First-principles data

With DFT-r2SCAN, we obtain for Zn substituting for Cd (site 4 of 4) in Cd4HgSeTe4 [Cm] (1 in 12) a cell length a of 7.901 Å, a cell length b of 4.562 Å, a cell length c of 18.76 Å, an average of the 4 shortest interatomic distances from the doping site of 2.663 Å and a volume change per atom of -1.411 %.